crystal; symmetry; theory; remark; electronic thermal conductivity κe at room temperature estimated using the Wiedemann-Franz law [W m⁻¹ K⁻¹]; K/G; longitudinal wave velocity [km s⁻¹]; transverse wave speed cT [km s⁻¹]; average sound velocity [km s⁻¹]; Debye temperature (ΘD) [K]; minimum lattice thermal conductivity [W m⁻¹ K⁻¹]; experimental value
YCuAg intermetallic; C2/m; DFT-r2SCAN; metallic, and in good metals electrons carry most of the heat; 41; 2.88; 4.17; 2.03; 2.28; 252; 0.63; -
ScPt6Al; P4/mmm; DFT-r2SCAN; metallic, and in good metals electrons carry most of the heat; 33; 2.52; 4.58; 2.33; 2.61; 314; 0.84; -
TaRh3Al2 intermetallic; P4/mmm; DFT-r2SCAN; metallic, and in good metals electrons carry most of the heat; 87; 1.87; 6.08; 3.40; 3.78; 467; 1.2; -
HfZrSn intermetallic; P4/nmm; DFT-r2SCAN; metallic, and in good metals electrons carry most of the heat; 17; 2.88; 4.11; 2.00; 2.25; 236; 0.56; -
Ti2TaAl3 intermetallic; Cmmm; DFT-r2SCAN; metallic, and in good metals electrons carry most of the heat; 40; 1.65; 6.34; 3.67; 4.07; 480; 1.2; -
MgAgZn intermetallic; Imma; DFT-r2SCAN; metallic, and in good metals electrons carry most of the heat; 87; 1.74; 4.80; 2.74; 3.05; 350; 0.85; -
LuNiAl intermetallic; P-62m; DFT-r2SCAN; metallic, and in good metals electrons carry most of the heat; 27; 2.90; 4.33; 2.10; 2.36; 274; 0.72; Debye temperature = 247 K (calorimetric, heat capacity)
Nb4N5; I4/m; DFT-r2SCAN; metallic, and in good metals electrons carry most of the heat; 6.7; 1.70; 8.45; 4.85; 5.39; 716; 2.0; -